{"compound": "Zn2Mg2S3Se", "space_group": "Pmm2, #25", "method": "PBEsol", "calculated electronic band gap [eV]": 2.18}
{"compound": "MoCoGa", "space_group": "F-43m, #216", "system": "(110) facet, 11.8 Å film", "method": "HISS", "remark": "doubtful: it includes the strain energy of another functional's geometry", "surface energy γ [J/m²]": 2.93}
{"compound": "YNi4In", "space_group": "F-43m, #216", "system": "neutral V_Ni, 24-atom cell", "method": "PBEsol", "density of states within about 0.4 eV of the Fermi energy [states/eV per atom]": 0.815}
{"compound": "Pd2AgCu5", "space_group": "I4/mmm, #139", "system": "neutral V_Pd, 32-atom cell, from the pure elements", "method": "PET-MAD-S 1.6 (machine-learned potential)", "defect formation energy [eV]": 1.75}